When a T-phase (P4mm) PbZr0.5Ti0.5O3 (001) layer between two grounded Ni (001) contacts (17 cation planes thick, ending in (Zr,Ti)O2, ordered alloy, fcc Ni strained to fit the film, abrupt single-domain model, planes counted from the interface that the polarization points away from) is calculated with r2SCAN+rVV10 (remark: not checked against measurements), the density of states at the Fermi level in cation plane 13 is 0.00090 per eV per cation, the density of states at the Fermi level in cation plane 14 is 0.0047 per eV per cation, the density of states at the Fermi level in cation plane 15 is 0.13 per eV per cation, the density of states at the Fermi level in cation plane 16 is 0.025 per eV per cation and the density of states at the Fermi level in cation plane 17 is 0.17 per eV per cation.
When a surface Si atom (bonded to 4 O, and to Mo of the adsorbate; 1.4 Å below the adsorbate-free surface's top heavy atom) beside intact adsorbed Mo(C6H6)2 on SiO2 (amorphous, dried, strained and exposed Si, free OH: 1.4/nm²) (0.69 nm⁻² coverage) is calculated with r2SCAN+rVV10 (remark: one small patch, and a learned potential made the glass; the surface is metastable, as it has a lower form), the shortest bond length Si-O is 1.70 Å, the longest bond length Si-O is 1.75 Å and the bond length Si-Mo (to the adsorbate) is 2.96 Å.
We ran r2SCAN on HSE06 geometries on the Ag_Ga defect in beta-gallium sesquioxide (charge +1, spin 1/2, on the Ga site with 6 O at a mean 2.00 Å, about C1 symmetry, nucleus: O with 2 Ga at 1.87 to 2.00 Å and 1 Ag at 2.00 Å, 3.23 Å from the atom with the most spin) and found that its net spin on the atom (in its Voronoi cell) is 0.051 electrons.
When tin-doped InSb (F-43m) with a dopant concentration of 4.5×10²⁰ atoms/cm³ (3.12% of the antimony replaced) (periodic doping, neutral charge state, lattice vectors held at pristine r2SCAN+rVV10 values, SOC off) is calculated with TASK on r2SCAN geometries (remark: the same calculation in HSE06 missed its lab check), the rise of the absorption edge is 0.364 eV, the optical effective mass of the holes is 0.360 m_e and the unscreened plasma energy is 1.31 eV.
We ran r2SCAN ΔSCF on r2SCAN+rVV10 geometries on a surface N atom (bonded to 5 Ti, and to Si of the adsorbate; 0.1 Å above the adsorbate-free surface's top heavy atom) beside intact adsorbed SiH3Cl on pristine TiN(100) (0.86 nm⁻² coverage) (remark: its lab check passed, but had no case like this; at best metastable, as a reacted form is lower) and found that its core-level N 1s binding energy (from the Fermi level, calibrated to one measured line) is 397.25 eV, its core-level N 1s binding-energy shift (relative to the substrate's own line) is 0.03 eV, its initial-state part of the N 1s shift (relative to the substrate's own line) is -0.04 eV and its final-state (screening) part of the N 1s shift (relative to the substrate's own line) is 0.07 eV.
When an ordered monolayer of the alkene C12H7F17 (Si-H* + R-CH=CH2 → Si-CH2CH2R*, R = 1H,1H,2H,2H-perfluorodecyl) on H/Si(110) (1 ML, on-top sites) is calculated with r2SCAN+rVV10 on rev-vdW-DF2 geometries (remark: this kind of calculation missed its lab check), the packing density with the lowest energy per molecule (out of 2.39 and 3.19) is 3.19 molecules/nm².
We ran RPBE on In at the Σ5 (210)[001] symmetric tilt grain boundary in fcc Ir (one solute atom per 0.83 nm²) (remark: the same calculation in r2SCAN missed its lab check) and found that its segregation energy from a substitutional site in bulk Ir (negative if bound) (most stable site) is -1.14 eV.
We ran a mean-field microkinetic model on rev-vdW-DF2 (worse than guessing on published processes) on thermal TiI4/SiH3N(CH3)2 ALD of TiSi2 on C54-TiSi2(131) with Si/Ti termination (a < b < c setting) (doses: 10 Pa for 2 s then 100 Pa for 10 s, with 5 s purges) (remark: this model missed its lab check; saturation is unsure, as dense layers rebuild the surface; no growth of TiSi2, with solid SiC favoured; that may be false, as this functional puts deposition too far uphill) and found that its net Si growth per cycle (100 °C) is 0.00 atoms/nm² and its net Ti growth per cycle (100 °C) is 0.00 atoms/nm².
We ran r2SCAN with a full core hole on an O atom (of a hydroxyl; neighbours In at 2.26 Å (which has 6 O), In at 2.32 Å (6 O); H at 0.973 Å; 0.97 Å from the defect) at interstitial H (charge +1; as a hydroxyl; nearest metals In at 2.5 Å, Ga at 2.6 Å, In at 2.6 Å, Ga at 2.8 Å and In at 2.8 Å) in In-Ga-O in the amorphous phase (In:Ga at. ratio 2:1) (smeared by 1 eV, energy axis anchored to the peak position measured for ZnO) (remark: such values missed their lab check; a learned potential made the glass) and found that its onset of the O K-edge absorption (where the cross-section reaches 0.25 Mb) is 533.02 eV, its centroid of the O K-edge absorption (over 528 to 548 eV) is 538.82 eV, its peak energy of the O K-edge absorption (1st of 2 peaks) is 535.7 eV and its peak energy of the O K-edge absorption (2nd of 2 peaks) is 539.5 eV.
When silicon-doped BP (F-43m) with a dopant concentration of 6.7×10²⁰ atoms/cm³ (1.56% of the boron replaced) (non-SOC calculation, ordered array of neutral impurities, host at its undoped r2SCAN lattice constants) is calculated with LAK on r2SCAN geometries (remark: the same calculation in HSE06 missed its lab check), the theoretical change in the band gap on doping (between the host-like band edges) is -0.051 eV.
When the ligand substitution [Ni(C2H8N2)2(H2O)2]²⁺ + C2H8N2 ⇄ [Ni(C2H8N2)3]²⁺ + 2 H2O in aqueous medium (ligand, in any protonation state: ethylenediamine) is calculated with ωB97M-V/SMD//B3LYP-D4 with 12 explicit outer waters (remark: this method missed its lab check; the method's mean absolute error on like measurements is 2.5 log units; a structure keeps a stray imaginary mode), the log10 of the binding constant at 25 °C is 4.6 and the standard Gibbs energy of reaction at 25 °C is -26.4 kJ/mol.
When Mg on Hf's site next to Y on Hf's site in HfZrO4 (Pc) (polar orthorhombic phase, Hf and Zr in alternate (001) planes, charge 0, spin 1/2, about C1 symmetry, nucleus: Zr with 7 O at 2.05 to 2.27 Å, 2.09 Å from the atom with the most spin) is calculated with r2SCAN on HSE06 geometries (remark: a lower, rearranged state exists; the isotropic part lacks core polarization; in a test radical the isotropic part was over 25% off the all-electron value), the axial ⁹¹Zr hyperfine coupling b (A∥ = a + 2b) is 0.46 MHz.
We ran BEEF-vdW on rev-vdW-DF2 geometries on an ordered monolayer of C6H6O (R-OH → RO* + ½ H2, R = phenyl) on bare Rh(111) surface (4.02 molecules/nm², 2 per cell) (remark: this kind of calculation missed its lab check; such changes were mostly too negative; a ring has leant over, and binds through its carbons) and found that its change in work function on coating is -0.69 eV.
We ran transition-state theory on HSE06//r2SCAN+rVV10 with r2SCAN+rVV10's prefactor on a single Na atom adsorbed on monolayer WS2 (remark: the same calculation in r2SCAN+rVV10 missed its lab check on barriers; only a scale, as the barrier is under 3 kT) and found that its rate per path of hopping in the easiest direction (25 °C) is 1.5e+11 s⁻¹, its rate per path of hopping in the easiest direction (100 °C) is 2.6e+11 s⁻¹, its rate per path of hopping in the easiest direction (250 °C) is 4.9e+11 s⁻¹ and its rate per path of hopping in the easiest direction (400 °C) is 7.1e+11 s⁻¹.
We ran RPBE//rev-vdW-DF2 on the dissociation of adsorbed Hf(N(CH3)2)(NH2) into adsorbed Hf(NH2) and adsorbed N(CH3)2 on Hf/N-terminated HfN(100) and found that its activation barrier from the adsorbed reactant is 1.67 eV.
When the etch step *YF2 + *O + HF(g) + H2O(g) → *YF2-F + *O-H + H2O(g) (HF splitting its H-F bond over YF2 and O, with H2O as the proton's relay) on bixbyite Y2O3(111) with a fluorinated surface holding 9.3 F per nm² (site Y initially bonded to O at 2.20, 2.22, 2.28, 2.33 Å and F at 2.29, 2.38 Å, 1.94 nm² cell) is calculated with HSE06-D3(BJ)//r2SCAN+rVV10 (remark: not checked against measurements; the surface has many forms, and lower ones may exist), the co-adsorption energy of both molecules before reaction (negative if bound) is -1.24 eV, the reaction energy (from the separated reactants to the separated products) is -1.53 eV, the reaction energy (from the separated reactants to the adsorbed products, before desorption) is -2.11 eV and the desorption energy of the gaseous product is 0.58 eV.
When the etch step HCl(g) → Cl (on 2 La) + H (on 1 O), with the surface's La-O formed (HCl splitting its H-Cl bond, starting over La and O) on hexagonal La2O3(0001) surface, bare (periodic slab with a lateral area of 1.20 nm²) is calculated with r2SCAN+rVV10 (remark: charges from the smooth valence density), the total Bader charge of the atoms that came from the gas (with the products adsorbed) is -0.15 e.
We ran harmonic transition-state theory on rev-vdW-DF2 on the reaction SiCl4* → SiCl3* + Cl* on Ru/Si-terminated CsCl-type RuSi(110) precovered with 6.2 Cl per nm² (simulation cell of 0.97 nm² in the surface plane) (remark: this method missed its lab check on clean surfaces' barriers; the search may have missed a lower arrangement of the layer; may be too fast, as any rise to the separated fragments isn't counted; DFT didn't follow the whole path) and found that its log10 of the forward rate constant in s⁻¹ (200 °C) is -5.2, its log10 of the forward rate constant in s⁻¹ (300 °C) is -2.3, its log10 of the forward rate constant in s⁻¹ (400 °C) is -0.2 and its log10 of the reaction probability per collision from the gas (300 °C, if the layer doesn't block it) is -15.5.
When an O atom (bonded to 1 In, 1 Ga and 1 Zn; 3.14 Å from the defect) at an O vacancy with one H 2.9 Å away (charge -1; as H on metal; the missing O was bonded to 2 In, 1 Ga and 1 Zn; the metals nearest to the vacant site are Ga at 1.6 Å, In at 1.9 Å, Zn at 2.3 Å, In at 2.3 Å and Zn at 3.0 Å) in amorphous mixed oxide of indium, gallium and zinc in the atomic proportions 2:1:1 is calculated with r²SCAN (remark: not checked against measurements; a learned potential made the glass; it may ionize in a larger cell; metals trap two of the electrons, and in HSE06 such forms are almost never as stable as charge +1; without the cell's charged background, about 0.2 eV higher per unit of positive charge; with the core hole its sign may differ), the initial-state O 1s binding-energy shift (relative to its element's mean in the defect-free film) is 0.23 eV and the initial-state O 1s binding-energy shift (relative to the same atom without the defect) is -0.06 eV.
We ran r2SCAN with a full core hole on an O atom (neighbours Zn at 1.95 Å (which has 3 O), Zn at 1.99 Å (4 O), Ga at 2.06 Å (5 O), Zn at 2.11 Å (5 O); 2.63 Å from the defect) at an O vacancy (charge +2; the missing O was bonded to 4 Zn; nearest metals Zn at 2.2 Å, Zn at 2.6 Å, Zn at 2.8 Å, Ga at 3.1 Å and Zn at 3.3 Å) in Ga-Zn-O in the amorphous phase (Ga:Zn at. ratio 1:2) (smeared by 1 eV, energy axis anchored to the peak position measured for ZnO) (remark: such values missed their lab check; a learned potential made the glass; includes a lasting rearrangement of the glass) and found that its onset of the O K-edge absorption (where the cross-section reaches 0.25 Mb) is 532.12 eV, its centroid of the O K-edge absorption (over 528 to 548 eV) is 538.46 eV, its peak energy of the O K-edge absorption (1st of 3 peaks) is 534.0 eV, its peak energy of the O K-edge absorption (2nd of 3 peaks) is 538.6 eV and its peak energy of the O K-edge absorption (3rd of 3 peaks) is 544.6 eV.
We ran HSE06 on the Na_Al defect in aluminium nitride (charge 0, spin 1, about Cs symmetry, nucleus: Al with 4 N at 1.87 to 1.91 Å, 1.91 Å from the atom with the most spin, mean of 2 alike) and found that its quadrupole coupling eQVzz/h of ²⁷Al is 6.32 MHz, its field-gradient asymmetry η is 0.12, its net spin on the atom (in its Voronoi cell) is 0.000 electrons, its net s spin on the atom (in its PAW sphere) is -0.003 electrons, its net p spin on the atom (in its PAW sphere) is -0.005 electrons and its net d spin on the atom (in its PAW sphere) is 0.004 electrons.
We ran HSE06 on r2SCAN geometries on an O atom (bonded to 1 In, 1 Ga and 1 Zn; 3.22 Å from the defect) at an O vacancy (charge 0; the missing O was bonded to 1 Ga and 2 Zn; nearest metals Zn at 1.3 Å, Ga at 1.6 Å, Ga at 2.8 Å, Zn at 2.9 Å and Zn at 3.4 Å) in amorphous mixed oxide of indium, gallium and zinc in the atomic proportions 1:3:6 (remark: such values missed their lab check; a learned potential made the glass) and found that its quadrupole coupling C_Q of ¹⁷O is 4.80 MHz.
When a Ga atom (neighbours O at 1.80, 1.86, 1.87 and 1.89 Å; nearest metal Ga at 3.02 Å) in Ga-Zn-O in the amorphous phase (Ga:Zn at. ratio 2:1) (non-defective cell, melt-quench realization 6) is calculated with r2SCAN ΔSCF (remark: not checked against measurements; a learned potential made the glass), the core-level Ga 2p binding-energy shift (relative to its element's mean in the defect-free film) is 0.09 eV.
When the reaction N-H* + Al(OiPr)3 → N-Al(OiPr)2* + iPrOH (first ligand exchange) on (0001)-oriented beta-Si3N4 with surface concentrations of 6.0 NH2/nm2 and 6.0 NH/nm2 (periodic cell with a 1.50 nm² cross section) is calculated with r2SCAN+rVV10, the highest occupied level of the slab (after the step, with any gaseous product gone, relative to vacuum) is -4.23 eV, the lowest unoccupied level of the slab (after the step, with any gaseous product gone, relative to vacuum) is -0.69 eV and the change in the cell's outward dipole (after the step, with any gaseous product gone, from the surface before the step) is 0.02 e Å.
When an O atom (neighbours Ga at 1.85 Å (which has 5 O), Ga at 1.86 Å (3 O), Ga at 1.88 Å (5 O); 2.91 Å from the defect) at interstitial H (charge -1; as H on metal; nearest metals Ga at 1.5 Å, Ga at 2.2 Å, Ga at 2.6 Å, Ga at 3.2 Å and Ga at 3.3 Å) in amorphous In-Ga oxide (In:Ga = 1:5) is calculated with HSE06 on r2SCAN geometries (remark: such values missed their lab check; a learned potential made the glass; usually not the lowest form at this charge), the quadrupole coupling C_Q of ¹⁷O is 5.46 MHz and the field-gradient asymmetry η is 0.13.
We ran r2SCAN-D4//ωB97X-D3(BJ) on the gas-phase dissociative electron attachment e⁻ + ScCl2(NMe2) → ScCl(NMe2) + Cl⁻ (remark: not checked against measurements) and found that its thermochemical threshold energy at 0 K is 1.85 eV.
When cubic common salt (#225) (under uniaxial tension along [100], all other stress components relaxed) is calculated with r²SCAN (remark: this method missed its lab check; in r2SCAN an instability sets in before the peak), the ideal tensile strength (first peak of the true stress) is 3.23 GPa and the ratio of the ideal strength to the Young's modulus is 0.058.
When the reaction B(CH3)3(g) → B(CH3)2* + CH3* (dissociative adsorption) at the two atoms of one dimer (bare Si and bare Si) on 3C-SiC(001)-2×1 with the rest of the surface covered by H (1.52 nm² slab cell) is calculated with HSE06-D3(BJ)//r2SCAN+rVV10 (remark: r2SCAN+rVV10 missed its lab check on barriers; a lower path may exist), the activation barrier (from the adsorbed state) is 0.12 eV, the transition-state energy (relative to the separated reactants) is -0.61 eV, the reverse barrier (from an intermediate) is 2.32 eV and the overall barrier (largest rise from any state to a later one) is 0.12 eV.
When F_O–F_O in rutile (titanium(IV) oxide) (charge 0, spin 1, about C2 symmetry, nucleus: Ti with 6 O at 1.91 to 2.00 Å, 3.56 Å from the atom with the most spin, mean of 2 alike) is calculated with DD-PBE0 on HSE06 geometries (remark: hardly checked against measurements for such a metal; the orbital term is left out, and may be large), the axial ⁴⁷Ti hyperfine coupling b (A∥ = a + 2b) is -0.21 MHz.
When Au on Si's site in RhSi (Pnma) (rich limits set by the pure elements or spontaneous vacancies, ignoring other compounds) is calculated with optB86b-vdW on r2SCAN geometries (remark: not checked against measurements), the solution energy (Rh-rich, Au from bulk Au) is 1.58 eV and the solution energy (Si-rich, Au from bulk Au) is 3.15 eV.
When the vapor-phase conversion of CuI and N2O to CuOI and N2 via oxygen transfer is calculated with PW6B95-D3(BJ)//ωB97X-D3(BJ) (remark: the same calculation in ωB97M-V missed its lab check on activation energies; a far lower saddle may exist), the transition-state enthalpy at 298 K (relative to the separated reactants, triplet path, step 1 of 2) is 183.4 kJ/mol.
We ran LAK on r2SCAN geometries on Mn-doped 3C-SiC (F-43m) with 3.12% of the C sites substituted (1.5×10²¹ cm⁻³) (supercell with periodic neutral dopants, lattice constants from r2SCAN for the undoped host, m site, no spin-orbit) (remark: not checked against measurements; another form is close in energy, and other methods may prefer it; the valence band edge is ill-defined) and found that its theoretical mean energy of the second-lowest majority-spin impurity band in the gap (above the valence band edge) is 0.53 eV, its theoretical bottom of the second-lowest majority-spin impurity band in the gap (above the valence band edge) is 0.36 eV, its theoretical top of the second-lowest majority-spin impurity band in the gap (above the valence band edge) is 0.68 eV, its filling of the second-lowest majority-spin impurity band in the gap is 100 %, its share on Mn of the second-lowest majority-spin impurity band in the gap is 70 % and its share on Mn's neighbors of the second-lowest majority-spin impurity band in the gap is 5 %.